Simulation summary

We ran r2SCAN meta-GGA on CaLa7Bi7TeO32 in P2 and found that its magnetization M is 0.00 μB per atom.
When PdRuF6 (palladium ruthenium fluoride) in R-3 is calculated with HSE06 hybrid DFT, the computed smallest valence-to-conduction band separation at the same k-point is 2.36 eV.
We ran r2SCAN meta-GGA on Mn3FeNiBi2 intermetallic in Ima2 and found that its B_0 is 65 GPa.
When YVO4 (yttrium vanadium oxide) in I4_1/amd is calculated with PBE0, the computed smallest valence-to-conduction band separation at the same k-point is 5.36 eV, the calculated density is 4.26 g/cc and the decomposition energy (negative if stable) is -204 meV atom⁻¹. In the lab, YVO4 (I41/amd) shows a band gap of 3.7 eV (phosphor host, Eu activated) and a density of 4.22 g/cm³ (298 K).